Simulation summary

formula, space group, case, method, remark, result
Si3 Yb1, I4/mmm, "neutral H_{i} defect, 64 atoms/cell", r2SCAN, doubtful, density of states within about 0.4 eV of the Fermi level 0.809 states/eV per atom
Ba3Hf2O7, I4/mmm, "Lu substituting for Hf, 1 in 4", r2SCAN, -, lattice constant a 4.201 Å; lattice constant c 21.78 Å; mean distance from the doped site to its 6 nearest neighbours 2.163 Å; change in volume per atom 1.981 %
Ca3 Ge2 In3 Ni1(10-10) surface, P-62m, 6.3-Å-thick slab, r2SCAN, -, density of states within about 0.2 eV of the Fermi level 0.849 states/eV per atom
Mg9 Si5, P6_3/m, "Zn_{Mg} defect (4-fold site), 1/18 substitution", LDA, -, density of states within about 0.4 eV of the Fermi level 0.131 states/eV per atom
In1 Sn1 Y1(11-20) surface, P3m1, 4.6-Å-thick slab, PBEsol, -, surface energy 0.77 J/m²
Fe3 Ni2 Pt4(100) surface, C2/m, 3.9-Å-thick slab, r2SCAN, -, work function 4.28 eV
Mo5 N8 V3, P-6m2, "In_{Mo} defect (site 1 of 3), 20% In doping", LDA, -, density of states within about 0.4 eV of the Fermi level 0.485 states/eV per atom; spin polarisation near the Fermi level 5.54 %; net spin moment of the cell 0.665 μB; largest spin moment on one atom 0.513 μB
Cs1 K3 Li2 Sb2, Pm, -, r2SCAN, -, energy of mixing from K2LiSb and Cs2LiSb in the Cmcm structure 11.52 meV/atom